Computed values

SevenNet-0 (machine-learned potential) predicts that rhombohedral HoOF (R-3m, rhombohedral) has a bulk modulus of 130 GPa.

MACE-MPA-0+D3(BJ) (machine-learned potential) predicts that monoclinic C5H3Cl2HgI2P (C2/c, monoclinic) has a bulk modulus of 9 GPa.

PET-OMat-S (machine-learned potential) predicts that monoclinic Ni3TiSi2 (C2/m, monoclinic) has a bulk modulus of 172 GPa.

DFT (r2SCAN) gives monoclinic Ti2FeTe4 (C2/m, monoclinic) a bulk modulus of 71 GPa.

MACE-MPA-0 (machine-learned potential) gives scheelite WCaO4 a bulk modulus of 69 GPa. Experimentally, it has a bulk modulus of 77.28 GPa (tetragonal, 295 K, adiabatic, Hill average of single-crystal elastic constants).

DFT (LDA) gives fcc Ar a bulk modulus of 7 GPa. In the lab, it shows a bulk modulus of 2.7 GPa (fcc, low temperature).

PET-OMat-S (machine-learned potential) gives tetragonal GaPt4Sc5 (P4/mmm, tetragonal) a bulk modulus of 118 GPa.

SevenNet-0 (machine-learned potential) predicts that rhombohedral Rh4Sb4SeS3 (R3, rhombohedral) has a bulk modulus of 113 GPa.

PET-MAD-S 1.6 (machine-learned potential) gives monoclinic ordered Mg0.5Cd0.5B2 (Cm, monoclinic) a bulk modulus of 149 GPa.

vdW-DF3-opt2 gives cubic ZnN (F-43m, cubic) a bulk modulus of 143 GPa.

hybrid DFT (HSE06) predicts that cubic In3ZnAu2 (Pn-3m, cubic) has a bulk modulus of 75 GPa.

DFT (PBEsol) gives trigonal Pd2TiO6 (P-31m, trigonal) (lattice parameters set to ZrPd2O6 values) a bulk modulus of 150 GPa.

SevenNet-l3i5+D3(BJ) (machine-learned potential) gives rhombohedral In2CF2 (R-3m, rhombohedral) a bulk modulus of 62 GPa.

WC predicts that Ta4Mo (R-3m) has a bulk modulus of 225 GPa.

PET-OMat-S+D3(BJ) (machine-learned potential) gives monoclinic Sn2ZrS2Se4 (Cm, monoclinic) a bulk modulus of 33 GPa.

DFT (PBEsol) gives rhombohedral SnIn2Ag2Sb (R3m, rhombohedral) a bulk modulus of 64 GPa.